tetragonal LiIn$_2$AsTeSe [P-4m2] | r²SCAN+rVV10 | modulus of elasticity in shear 17 GPa | Young's modulus E 45 GPa
h-BN [P63/mmc], (0001) surface | r²SCAN+rVV10 | ionization potential 6.09 eV
triclinic Y$_4$Zr$_3$O$_{12}$ [P-1] | r2SCAN | net magnetic moment μ 0.00 μB per atom
V4C3 [Cmmm] | r2SCAN | net magnetic moment μ 0.00 μB per atom
CaMnSiO5 [C2/c] | PBE0 | formation energy per atom -2.58 eV per atom
cubic ordered Mg$_{0.75}$Hg$_{0.25}$Se [P-43m] | DD-r²SCANH with spin-orbit coupling | smallest vertical gap relative to the band gap E$_g$, both from DD-r2SCANH 0.00 eV
triclinic In$_5$Os(BO$_3$)$_6$ [P-1] | r2SCAN | volume 10.3 Å³ per atom
tetragonal PbTiO3 [P4mm], (100) surface | r2SCAN | surface energy σ 0.82 J/m2